compound & space group & system & theory & remark & formation enthalpy [eV] \\
\hline
In2Ge2O7 & Fd-3m & neutral O interstitial, 44-atom cell, from the pure elements & r2SCAN & - & 2.19 \\
antifluorite Mg$_{2}$Ge & - & neutral interstitial Li (Li$_\text{i}$), 24-atom supercell, Mg-rich conditions & vdW-DF-C09 & - & 0.13 \\
hexagonal ordered W$_{0.75}$Mo$_{0.25}$Se$_{2}$ & P-6m2 & neutral interstitial Cu (Cu$_\text{i}$), 36-atom supercell, referenced to the pure elements & PBE+D3(BJ) & - & 1.96 \\
monoclinic WGeSi & Cm & neutral Si monovacancy (VSi) (next to 5 Ge and 5 W), 36-atom supercell, referenced to the pure elements & r2SCAN & - & 1.77 \\
B2 CoAl & Pm-3m & neutral Co vacancy, 32-atom cell, Al-rich & revTPSS & doubtful: it includes the strain energy of another functional's geometry & 0.37 \\
monoclinic ordered Zr$_{0.8}$Ti$_{0.2}$C & C2/m & neutral C monovacancy (VC) (next to 2 Ti and 4 Zr), 30-atom supercell, referenced to the pure elements & PBEsol & - & 0.82 \\
trigonal SnTiS$_{3}$Se & P3m1 & neutral Se antisite on the Sn site (SeSn), 24-atom supercell, referenced to the pure elements & PBE+D3(BJ) & - & 2.00 \\
rhombohedral ordered In$_{0.5}$Ga$_{0.5}$P$_{0.25}$As$_{0.75}$ & R3m & neutral Ga antisite on the In site (GaIn) (next to 3 As and 1 P), 32-atom supercell, referenced to the pure elements & PBE & - & -0.34 \\
MAX-phase GaNb$_{2}$C & - & neutral Ga antisite on the Nb site (GaNb), 32-atom supercell, referenced to the pure elements & MACE-MPA-0 (machine-learned potential) & - & 2.74 \\
monoclinic ordered In$_{2}$Te$_{2.5}$S$_{0.5}$ & Cm & neutral Te monovacancy (VTe) (site 2 of 3), 30-atom supercell, referenced to the pure elements & r2SCAN & - & 1.80 \\
Hf7TiC4N4 & Pmm2 & neutral N interstitial, 32-atom cell, from the pure elements & MACE-MPA-0 (machine-learned potential) & - & 2.26 \\
trigonal ordered Ge$_{0.75}$Si$_{0.25}$ & P3m1 & neutral Ge monovacancy (VGe) (site 5 of 6), 32-atom supercell, Ge-rich conditions & PET-MAD-S 1.6 (machine-learned potential) & - & 2.85 \\